First-principles data

Mg5Ga4Al4 in I4/m, (110) surface, 7.7 Å film by SevenNet-l3i5 (machine-learned potential) → surface energy σ 0.64 J m⁻²
Cu8Sb in I4/mmm, neutral Cu vacancy (next to 11 Cu and 1 Sb), 27-atom cell by r2SCAN → DOS near EF (about ±0.4 eV) 0.304 states/eV per atom
Ru2Co3(100) surface in C2/m, monoclinic, 10.9 Å film by HSE06 → DOS near EF (about ±0.2 eV) 0.408 states/eV per atom, spin polarisation near the Fermi level -26.74 %, highest spin moment of any atom 2.287 μ_B
SnGeSi4 in P3m1, trigonal by BEEF-vdW → DOS near EF (about ±0.4 eV) 0.076 states/eV per atom
Al2CO in I-42d, (110) surface, 6.2 Å film by HSE06 → average nearest-neighbour interatomic distance 1.823 angstrom, height difference between the highest and lowest nuclei in the film 5.428 angstrom, minimum atomic pair distance r_min 1.772 angstrom
ScTaRuIr in F-43m, Zr substituting for Ta, 1 in 8 by AM05 → DOS near EF (about ±0.4 eV) 0.809 states/eV per atom
Y6C2N in C2/m, monoclinic, neutral Y vacancy (V_Y) (next to 3 C), 36-atom cell, from the pure elements by PET-MAD-S 1.6 (machine-learned potential) → formation enthalpy 2.93 eV
AuAl in Pnma, (100) surface, 6.2 Å film by LDA (remark: doubtful: it includes the strain energy of another functional's geometry) → surface energy σ 1.36 J m⁻²
TiNbWRu in Pmmm, orthorhombic, neutral Ru antisite on the W site (Ru_W), 32-atom cell, from the pure elements by AM05 (remark: doubtful: it includes the strain energy of another functional's geometry) → formation enthalpy -0.94 eV
ordered W0.8Mo0.2S2 in R3m, rhombohedral, neutral S vacancy (V_S) (site 8 of 10), 45-atom cell by HSE06+D3(BJ) → calculated maximum bandgap in the neighbourhood of the Fermi energy 0.957 eV, calculated occupied-unoccupied gap 0.957 eV
MgY2Au(110) surface in P4/mmm, tetragonal, 5.2 Å film by AM05 → E_vac − EF 2.68 eV
NaMg2AlS4 in I-42m, tetragonal by OFR2 (remark: doubtful) → directional harmonic mean hole mass ⟨1/mh*⟩⁻¹ 1.989 m0
C15 NbCo2 in Fd-3m, cubic, La-for-Nb substitution (La_Nb), 1 in 8 by LDA (remark: doubtful: it includes the strain energy of another functional's geometry) → substitutional energy 1.39 eV
MgAg5Bi2Se8 in P-42m, tetragonal, middle pair by r2SCAN → shortest Mg···Mg pair distance d_min 6.117 angstrom
PdAuBi4(010) surface in P21/c, monoclinic, 6.8 Å film by r²SCAN+SOC (remark: doubtful) → DOS near EF (about ±0.2 eV) 0.423 states/eV per atom
Pt5PdCu6 in P2/m, monoclinic, Ag-for-Pt substitution (Ag_Pt) (next to 8 Cu and 4 Pt), 1 in 10 by PET-OMat-S (machine-learned potential) → substitutional energy 0.27 eV
Ni3GeSi2(100) surface in P21/m, monoclinic, 11.4 Å film by r²SCAN+rVV10 → DOS near EF (about ±0.2 eV) 0.335 states/eV per atom
HfTa5W6 in Immm, (001) surface, 13.7 Å film by HSE06 → DOS near EF (about ±0.2 eV) 0.765 states/eV per atom
Mo2IrCo(110) surface in P4/mmm, tetragonal, 3.8 Å film by PBEsol → E_vac − EF 4.58 eV
zircon (ZrSiO4), Be-for-Si substitution (Be_Si), 25% Be by r²SCAN+rVV10 → cell spin magnetic moment 2 μ_B, highest spin moment of any atom 0.352 μ_B
perovskite-type CdGeO3 by HSE06 → calculated direct gap Eg,dir 2.989 eV
NiAl2B2 in P4/mbm by HSE06 → DOS near EF (about ±0.4 eV) 0.204 states/eV per atom
Ca2Ag2BiSb in Pmc21, orthorhombic by r2SCAN → average bond length from Bi to its 9 closest atoms 3.139 angstrom
InAsO4 in I41/amd, (100) surface, 10.3 Å film by GAM (remark: doubtful: it includes the strain energy of another functional's geometry) → surface energy σ 0.36 J m⁻²
InAl2P2As(10-10) surface in P63mc, hexagonal, 10.4 Å film by PBEsol → calculated direct gap Eg,dir 0.891 eV
LiTlZnSe2 in P3m1, trigonal, Sb-for-Se substitution (Sb_Se) (next to 1 Li and 3 Zn), 1 in 12 by DD-r²SCANH (remark: doubtful) → cell spin magnetic moment 0.500 μ_B, highest spin moment of any atom 0.183 μ_B
AgZnTe2(110) surface in I-42d, tetragonal, 4.4 Å film by HSE06 → DOS near EF (about ±0.2 eV) 0.667 states/eV per atom
Fe2Pt3Ni(110) surface in P4/mmm, tetragonal, 7.6 Å film by PBEsol → E_vac − EF 5.14 eV
Co2Te2ClBr in Pmm2, orthorhombic, neutral Te antisite on the Co site (Te_Co) (next to 2 Br and 4 Te), 24-atom cell, from the pure elements by r²SCAN+rVV10 → formation enthalpy 1.50 eV
Cs2CdGeTe4 in I-42m, tetragonal by PBEsol (remark: without LO-TO splitting) → maximum zone-center phonon frequency (no LO-TO splitting) 219 cm⁻¹
orthorhombic BaSi2 in Pnma, orthorhombic, F-for-Si substitution (F_Si) (site 1 of 3), 3.12% F by PBEsol → cell spin magnetic moment 1 μ_B
PtSeO4 in Cmcm by HSE06 → volume per atom 11.9 Å3/atom